DFT results

Experimentally, unstrained Ga2O3 (α (corundum), R-3c) has a smallest direct gap of 5.3 eV. According to PBEsol+D3(BJ), α-gallium oxide (R-3c, #167) (+1.5% uniaxial strain along [1-100]) has a theoretical E$_{g}$^dir of 2.939 eV.